compound & space group & functional & volume [Å³/atom] \\
\hline
Ba8Ca7HgMo8F56 & P1 & r2SCAN+U & 15.1 \\